crystal & symmetry & system & method & remark & result \\
\hline
monoclinic HfO2 & P21/c & interstitial Rh, charge 0, spin 1/2, about C1 symmetry, nucleus: O with 3 Hf at 2.09 to 2.23 Å and 1 Rh at 2.11 Å, 2.11 Å from the atom with the most spin & r²SCAN on HSE06 geometries & this charge is never the stable one; in a test radical the isotropic part was over 25% off the all-electron value & Fermi contact hyperfine coupling a_iso of ¹⁷O -27.9 MHz; anisotropic part b of the ¹⁷O hyperfine interaction (A∥ = a_iso + 2b) -10.7 MHz \\
monoclinic ZrO₂ & P2₁/c & Te atom occupying an O lattice site (Te_O), charge +1, spin 1/2, on the O site with 3 Zr at a mean 2.09 Å, about C1 symmetry, nucleus: O with 3 Zr at 2.07 to 2.22 Å, 3.03 Å from the atom with the most spin & PBEsol on HSE06 geometries & this charge is never the stable one & Fermi contact hyperfine coupling a_iso of ¹⁷O -5.44 MHz; anisotropic part b of the ¹⁷O hyperfine interaction (A∥ = a_iso + 2b) -2.91 MHz; oxygen-17 quadrupole coupling constant (QCC) 1.12 MHz; site spin magnetisation (Voronoi-cell integration) 0.023 electrons \\
sapphire (Al₂O₃) & - & Ir at an interstitial site (Irᵢ), charge +2, spin 1/2, about Ci symmetry, nucleus: O with 4 Al at 1.88 to 2.08 Å and 1 Ir at 2.22 Å, 2.22 Å from the atom with the most spin, mean of 2 alike & DD-PBE0 on HSE06 geometries & - & Fermi contact hyperfine coupling a_iso of ¹⁷O -117 MHz; anisotropic part b of the ¹⁷O hyperfine interaction (A∥ = a_iso + 2b) -25.5 MHz; oxygen-17 quadrupole coupling constant (QCC) 1.92 MHz; site spin magnetisation (Voronoi-cell integration) 0.150 electrons \\